Simulation summary

- orthorhombic Li₂TiZr in Imma: DFT-PBEsol density of electronic states g(E) within roughly 0.4 eV on either side of the Fermi level 0.820 states/eV per atom, ΔH_mix relative to ZrLi (P4/nmm) and TiLi (P4/nmm) 16.34 meV/atom